SrAg2Ta2O7 in Immm; r2SCAN+SOC; spin splitting of the valence band 0.00 meV; valence-band spin-splitting coefficient α 0.00 eV Å; conduction band spin-splitting energy 0.00 meV; k-linear conduction-band spin-splitting coefficient 0.00 eV Å
triclinic C₁₉H₁₄Cl₂N₂O in P1̄, triclinic; r2SCAN+SOC; spin splitting of the valence band 0.00 meV; valence-band spin-splitting coefficient α 0.00 eV Å; conduction band spin-splitting energy 0.00 meV; k-linear conduction-band spin-splitting coefficient 0.00 eV Å
trigonal ordered Ge₀.₁₂₅Si₀.₈₇₅O₂ in P3₁21, trigonal; r2SCAN+SOC; spin splitting of the valence band 0.00 meV; conduction band spin-splitting energy 0.00 meV
triclinic C₃₄H₂₆ in P1̄, triclinic; r2SCAN+SOC; spin splitting of the valence band 0.00 meV; valence-band spin-splitting coefficient α 0.00 eV Å; conduction band spin-splitting energy 0.00 meV; k-linear conduction-band spin-splitting coefficient 0.00 eV Å
orthorhombic F₄OSeTl₂ in Cmcm, orthorhombic; r2SCAN+SOC; spin splitting of the valence band 0.00 meV; valence-band spin-splitting coefficient α 0.00 eV Å; conduction band spin-splitting energy 0.00 meV; k-linear conduction-band spin-splitting coefficient 0.00 eV Å
orthorhombic CuK₂NbS₄ in Fddd, orthorhombic; r2SCAN+SOC; spin splitting of the valence band 0.00 meV; valence-band spin-splitting coefficient α 0.00 eV Å; conduction band spin-splitting energy 0.00 meV; k-linear conduction-band spin-splitting coefficient 0.00 eV Å
α-Hg₂MoO₄ in C2/c, monoclinic; r2SCAN+SOC; spin splitting of the valence band 0.00 meV; valence-band spin-splitting coefficient α 0.00 eV Å; conduction band spin-splitting energy 0.00 meV; k-linear conduction-band spin-splitting coefficient 0.00 eV Å
CaGaNbO5 in C2/c; r2SCAN+SOC; spin splitting of the valence band 0.00 meV; valence-band spin-splitting coefficient α 0.00 eV Å; conduction band spin-splitting energy 0.00 meV; k-linear conduction-band spin-splitting coefficient 0.00 eV Å
Hg2BrF in Cm; r2SCAN+SOC; spin splitting of the valence band 15 meV; valence-band spin-splitting coefficient α 0.16 eV Å; conduction band spin-splitting energy 20 meV; k-linear conduction-band spin-splitting coefficient 0.28 eV Å
triclinic Al₄Mg₂O₁₈Si₅ in P1, triclinic; r2SCAN+SOC; spin splitting of the valence band 0.00 meV; conduction band spin-splitting energy 0.00 meV
orthorhombic CsCu₂I₃ in Cmcm, orthorhombic; r2SCAN+SOC; spin splitting of the valence band 0.00 meV; valence-band spin-splitting coefficient α 0.00 eV Å; conduction band spin-splitting energy 0.00 meV; k-linear conduction-band spin-splitting coefficient 0.00 eV Å
CaPb2O2Br2 in C2/m; r2SCAN+SOC; spin splitting of the valence band 0.00 meV; valence-band spin-splitting coefficient α 0.00 eV Å; conduction band spin-splitting energy 0.00 meV; k-linear conduction-band spin-splitting coefficient 0.00 eV Å